rhombohedral Sc₃BiO₆ in R-3, no. 148, ordered R3 structure with 12% unlike-atom pairs / DFT (PBEsol) / conduction-band effective mass: 1.44 m_e
WMoS4 in P-3m1, +1.5% biaxial strain in the (0001) plane, other dimensions held / PBE+D3(BJ) / conduction-band effective mass: 0.65 m_e
rhombohedral CsPt₂Se₃ in R-3m, no. 166, under biaxial strain of -0.5% in the (0001) plane / DFT (PBE) / conduction-band effective mass: 0.41 m_e
monoclinic SnSi₃C₄ in Cm, no. 8 / DFT (PBE) / conduction-band effective mass: 0.37 m_e
CoSbS in P213 / DFT (PBEsol) / conduction-band effective mass: 6.34 m_e
Al2GaP2As in P3m1 / DFT (PBE) / conduction-band effective mass: 0.35 m_e
ZrSi2O6 in C2, -1% uniaxial strain along [100] / GLLB-SC / conduction-band effective mass: 0.62 m_e
AgCuO in Cmcm, +1.5% biaxial strain in the (100) plane / PBE+D3(BJ) / conduction-band effective mass: 3.44 m_e
beta-Zr₂N₂S, under uniaxial strain of +1.5% in the [1-100] direction / DFT-LDA / conduction-band effective mass: 0.43 m_e
rhombohedral Be₃MgS₂Se₂ in R3m, no. 160 / DFT (PBE) / conduction-band effective mass: 0.37 m_e
rock-salt caesium fluoride in Fm-3m, no. 225, at 4 gigapascals / DFT-LDA / conduction-band effective mass: 0.83 m_e
Ba3Hf2SnO9 in P-3m1 / DFT (PBE) / conduction-band effective mass: 0.71 m_e
In3GaSe4 in P3m1, -1% biaxial strain in the (0001) plane / DFT-LDA / conduction-band effective mass: 0.06 m_e
orthorhombic AlBN₂ in Pmm2, no. 25, at 4 gigapascals / GLLB-SC / conduction-band effective mass: 0.47 m_e
smithsonite (zinc(II) carbonate), under biaxial strain of +1.5% in the (0001) plane / DFT (PBEsol) / conduction-band effective mass: 0.65 m_e
cubic K₃TeF in Pm-3m, no. 221, (001)-plane biaxial strain: +2.4%, cell clamped out of plane / DFT (PBE) / conduction-band effective mass: 0.28 m_e
titanium(IV) oxide-II in Pbcn, no. 60 / DFT-LDA (remark: doubtful) / conduction-band effective mass: 1.88 m_e; vs measured: TiO2 (anatase, I41/amd): electron mass 1 m_e (approximate)
trigonal K₅LiF₆ in P-3m1, no. 164 / DFT (PBEsol) / conduction-band effective mass: 0.56 m_e
tetragonal PbCaHf₂O₆ in P4/mmm, no. 123, at 1.5 gigapascals / DFT (PBEsol) / conduction-band effective mass: 0.62 m_e
BaSrF4 in P4/nmm / DFT (PBEsol) / conduction-band effective mass: 0.50 m_e
trigonal InGa₂P₃ in P3m1, no. 156 / PBEsol+D3(BJ) / conduction-band effective mass: 0.10 m_e
orthorhombic SrCaTi₂O₆ in Cmcm, no. 63 / DFT (PBE) (remark: doubtful) / conduction-band effective mass: 0.69 m_e
HfZr3O8 in Cmmm, on the lattice of HfSn3O8 / DFT (PBE) (remark: doubtful) / conduction-band effective mass: 0.85 m_e
K2NaGaP2 in Ibam, -3% uniaxial strain along [010] / revPBE / conduction-band effective mass: 0.19 m_e
tetragonal Ge₃HfTi₂O₉ in P4mm, no. 99 / DFT-LDA / conduction-band effective mass: 1.11 m_e
tetragonal KNaMg₂As₂ in P4mm, no. 99, under biaxial strain of +1.5% in the (100) plane / DFT (PBEsol) / conduction-band effective mass: 0.12 m_e
tetragonal GeZnO₂ in P4mm, no. 99 / DFT-LDA / conduction-band effective mass: 1.06 m_e
trigonal Al₂AsSb in P3m1, no. 156 / DFT (PBEsol) (remark: doubtful: the gap is so narrow that the bands may be inverted) / conduction-band effective mass: 0.10 m_e
CdSnO3 in C2/m / DFT (PBE) / conduction-band effective mass: 0.14 m_e
Sn₃S₄Se₂, two-dimensional crystal, uniaxially strained in-plane by +0.75%, normal to a shortest lattice vector / DFT (PBEsol) / conduction-band effective mass: 0.36 m_e
rhombohedral InBPSb in R3m, no. 160 / DFT (PBE) (remark: doubtful) / conduction-band effective mass: 0.29 m_e
cubic Ba₂ZrTiO₆ in Fm-3m, no. 225 / DFT (PBE) / conduction-band effective mass: 0.60 m_e